Calculated properties

Ti2RuZn in P4/mmm, +2% uniaxial strain along [001], other dimensions held
functional: PET-OMAD-S (machine-learned potential)
E_strained − E_unstrained: 3.441 meV per atom
uniaxial tensile stress (negative in compression): 3.735 GPa